Simulation summary

N₁₂OP₆Zn₄ (I4̄3m), ion: Cu, by: interstitial, directions: 1; r2SCAN (on a learned potential's structures, which DFT didn't relax again where its forces were small, with any size correction from that potential's own relaxations); migration barrier for interstitial Cu 1.11 eV
Al₂B₂O₇Sr (R3̄c); r2SCAN (on a learned potential's structures, which DFT didn't relax again where its forces were small, with any size correction from that potential's own relaxations); migration barrier for interstitial Cu 0.32 eV
CaN₆ (Fddd); r2SCAN (on a learned potential's structures, which DFT didn't relax again where its forces were small, with any size correction from that potential's own relaxations); migration barrier for interstitial Cu 0.25 eV
CeO₄Sr₂ (Pbam); r2SCAN (on a learned potential's structures, which DFT didn't relax again where its forces were small, with any size correction from that potential's own relaxations); migration barrier for interstitial Cu 0.93 eV
Sr2Ta2O7 (Cmcm); r2SCAN (on a learned potential's structures, which DFT didn't relax again where its forces were small, with any size correction from that potential's own relaxations); migration barrier for interstitial Cu 0.33 eV
Sr4P6N12S (I-43m), ion: Cu, by: interstitial, directions: 1; r2SCAN (on a learned potential's structures, which DFT didn't relax again where its forces were small, with any size correction from that potential's own relaxations); migration barrier for interstitial Cu 2.65 eV
Sr2YSbO6 (P21/c); r2SCAN (on a learned potential's structures, which DFT didn't relax again where its forces were small, with any size correction from that potential's own relaxations); migration barrier for interstitial Cu 1.05 eV
LaAlSi3O9 (P-6c2), ion: Cu, by: interstitial, directions: 1; r2SCAN (on a learned potential's structures, which DFT didn't relax again where its forces were small, with any size correction from that potential's own relaxations); migration barrier for interstitial Cu 1.73 eV